{"formula": "NO adsorbed on the Rh(111) surface precovered with 3.0 × 10^14 CH2CHCH2/cm²", "case": "lateral cell area: 1.01 nm²", "xc": "rev-vdW-DF2", "sum of net atomic Bader charges over the adsorbate [e]": -0.58, "adsorption-induced work function change [eV]": 0.32, "top harmonic vibrational frequency of the adsorbed species [cm⁻¹]": 1412}
{"formula": "Ru(cymene)(tmm) adsorbed on Ru(0001) precovered with 10.1 H per nm²", "case": "1.59 nm² cell, cymene: p-cymene, tmm: trimethylenemethane", "xc": "rev-vdW-DF2", "remark": "the search may have missed a lower arrangement of the layer", "sum of net atomic Bader charges over the adsorbate [e]": 0.02}